Calculated properties

Calculations on GaB5N3P3 (space group Amm2) with PBE+D3(BJ) yield a longest distance from P to its first shell of neighbours of 1.987 Å.